Simulation summary

a shorted capacitor of polar (Pca21) Hf0.5Zr0.5O2 (001) between Mo(001) electrodes, 8 cation planes thick, ordered alloy, bcc Mo strained to fit the film, abrupt single-domain model, polarization counted from cubic fluorite by TASK on r²SCAN+rVV10 geometries (remark: not checked against measurements; the electrode is strained by up to 5.6%) → out-of-plane internal field E_int in the film (positive if parallel to the polarization) 1.9 MV/cm
amorphous In-Ga oxide (In:Ga = 3:1), In atom (bonded to 5 O; 3.90 Å from the defect) at an O vacancy (charge +2; the missing O was bonded to 1 In and 2 Ga; nearest metals Ga at 2.1 Å, In at 2.3 Å, Ga at 2.8 Å, In at 3.4 Å and Ga at 3.4 Å) by r²SCAN (remark: not checked against measurements; a learned potential made the glass; includes a lasting rearrangement of the glass; without the cell's charged background, about 0.2 eV higher per unit of positive charge; with the core hole its sign may differ) → In 1s binding energy shift in the initial-state approximation, relative to the In mean in the pristine film 0.13 eV, initial-state In 1s core-level shift (CLS) from the same atom's binding energy in the pristine structure 0.32 eV
surface-hydroxylated m-HfO2(001) (7.6 OH_br/nm²), surface O atom (bonded to H and 2 Hf, and to Hf of the adsorbate; 0.2 Å above the adsorbate-free surface's top heavy atom) beside the adsorbed product of the step O-Hf(NEtMe)3* + H2O → O-Hf(NEtMe)2(OH)* + HNEtMe (earlier: Hf(NEtMe)4 binds at O-H and loses NEtMe as HNEtMe), 0.95 nm⁻² coverage by HSE06 ΔSCF on r²SCAN+rVV10 geometries (remark: its lab check passed, but had no case like this; the product may have lower forms) → oxygen 1s ionisation energy referred to the adsorbate-free surface's vacuum level after calibration against a single measured line 537.37 eV, O 1s BE shift from the substrate signal 2.06 eV
B4Lu [P4/mbm], DFT-r2SCAN optimised crystal structure by PBEsol + Boltzmann transport with a constant relaxation time (remark: the same calculation in r2SCAN missed its lab check on Hall coefficients for a constant mean free path; so anisotropic that a polycrystal's value can lie far from the mean) → low-field Hall coefficient R0 for H ∥ a at T = 295 K -4.25 ×10⁻¹⁰ m³/C, ordinary Hall resistivity per unit field ρH/B at 295 K for weak B along c (negative for electron-like conduction) -13.7 ×10⁻¹⁰ m³/C, ordinary Hall effect (OHE) coefficient averaged over orientations at 295 K (weak field, negative for electrons) -7.38 ×10⁻¹⁰ m³/C
the Σ29 (520)[001] symmetric tilt grain boundary in bcc Mo by RPBE (remark: the same calculation in r2SCAN missed its lab check) → GBE (grain boundary energy) 1.948 J/m^2
4H-CSi [P63mc], Hf incorporated on the Si sublattice (Hf_Si), 4H polytype, 0 charge state, Si site with 4 C neighbors at 1.88–1.89 Å by r²SCAN → mean QTAIM charge q(C) of 4 atoms 2.1 Å from the centre of the defect -2.58 e, atoms-in-molecules (AIM) charge of one carbon atom 3.0 Å from the defect's center -2.72 e, mean QTAIM charge q(Si) of 9 atoms 3.1 Å from the centre of the defect 2.74 e, atoms-in-molecules (AIM) charge of one silicon atom 3.2 Å from the defect's center 2.73 e, mean QTAIM charge q(C) of 2 atoms 3.6 Å from the centre of the defect -2.73 e, atoms-in-molecules (AIM) charge of one silicon atom 4.9 Å from the defect's center 2.72 e
bare Co(0001) surface, ordered monolayer of the alkyne C6H10 (R-C≡CH → RCC* + ½ H2, R = butyl), packing density 4.76 molecules/nm², 1 per supercell by rev-vdW-DF2 → number of gauche dihedrals in the tail chains 0 per cell, mean number of adsorbate–substrate bonds 6 per molecule, average adsorbate–substrate bond length d(C–Co) 2.00 Å
Ru [P63/mmc], vacancy-mediated jump of one Pt solute atom into an adjacent vacant Ru site, migration path of 2.7 Å, initial-to-final site vector (1, 1, 0) in crystal coordinates by r²SCAN (remark: not checked against measurements) → migration energy Em 2.21 eV
Li-V codoped zincblende AlN with 16.7% and 16.7% of the cations replaced, respectively, fully relaxed Al32Li8V8N48 supercell, one special quasi-random structure by GGA-PBEsol (remark: not checked against measurements; an electronic state is unsure) → lattice parameter a 4.408 Å
V/1H-TaS2 free-standing monolayer with one S2 double vacancy, both S atoms of a column removed (one V atom) by r²SCAN+rVV10 on rev-vdW-DF2 geometries (remark: this method missed its lab check; noisy, as this method makes the sheet falsely magnetic) → binding strength at the deepest site, measured from the isolated atom (positive if bound) 4.74 eV, saddle-point energy for permeation relative to the free atom -2.26 eV, lowest-energy-site energy with respect to an adatom on the pristine monolayer -0.21 eV, energy change from an adatom on the pristine sheet to the transition state for crossing the sheet 2.28 eV
YAl3N4 [Cm], Cu on Y's site, an ordered alloy, in the growth that favours it most, with chemical potentials relative to the elements of 0 eV for Cu and -2.89 eV for Y by r²SCAN with HSE06 band edges (remark: the host itself is unstable; the chemical potentials are unsure; not checked against measurements) → formation energy with the Fermi level at midgap 1.41 eV
alpha-quartz O2Si, interstitial Cu atom (Cu_i), total magnetization (μB): 1 for q = 0, 0 for q = -1, metastable minimum for q = 0 by DD-r²SCAN (remark: one charge is never the lowest (negative U); such values missed their lab check) → 0 K emission peak width (FWHM) for capture of a CBM electron by the 0 charge state 0.61 eV, emission FWHM at 0 K for hole capture in charge state -1 0.56 eV
amorphous In-Zn mixed oxide with a molar In-to-Zn ratio of 2:1, O atom (neighbours Zn at 1.96 Å (which has 4 O), In at 2.08 Å (5 O), In at 2.11 Å (5 O); 2.92 Å from the defect) at an O vacancy (charge +1; the missing O was bonded to 3 In; nearest metals In at 1.5 Å, In at 1.9 Å, In at 3.4 Å, Zn at 3.5 Å and In at 3.5 Å) by LAK on r²SCAN geometries (remark: not checked against measurements; a learned potential made the glass; it may ionize in a larger cell; this form is never the stable one in HSE06) → ¹⁷O a_iso -22.5 MHz, smallest-magnitude ¹⁷O A-tensor principal component -15.7 MHz, oxygen-17 principal hyperfine parameter A of intermediate magnitude -15.9 MHz, oxygen-17 principal hyperfine parameter A of largest magnitude -35.8 MHz
a-InGaZnO (In:Ga:Zn = 1:1:2), 12 O atoms (those within 4 Å of the defect) at an O vacancy (charge 0; the missing O was bonded to 1 In, 1 Ga and 2 Zn; nearest metals Zn at 1.6 Å, In at 1.9 Å, Zn at 2.3 Å, Ga at 2.5 Å and Zn at 3.2 Å) by r²SCAN (remark: not checked against measurements; a learned potential made the glass; it may ionize in a larger cell; includes a lasting rearrangement of the glass) → average initial-state O 1s core-level binding energy shift relative to the same atoms in the defect-free structure -0.06 eV
isolated La⁰–Au⁰ atom pair, lowest state found, classical two-body scattering using the repulsive portion of V(R), COM collision energy by scalar-relativistic Hartree-Fock (remark: not checked against measurements) → elastic momentum-transfer cross section Qm at 100 eV 5.81 Å², elastic momentum-transfer cross section Qm at 300 eV 3.88 Å², elastic momentum-transfer cross section Qm at 1000 eV 2.31 Å², elastic momentum-transfer cross section Qm at 3000 eV 1.30 Å²
polar orthorhombic (Pca21) Hf0.5Zr0.5O2 with Dy on 12.5% of the cation sites and compensating vacancies on 3.12% of the O sites, stress-free, one quasi-random Hf14Zr14Dy4O62 cell, single domain, axis 1 the long one and 3 along the polarization as counted from fluorite by HSE (remark: not checked against measurements) → stiffness coefficient C11 313 GPa, stiffness coefficient C22 384 GPa, stiffness coefficient C33 387 GPa, stiffness coefficient C23 130 GPa, stiffness coefficient C13 101 GPa, stiffness coefficient C12 132 GPa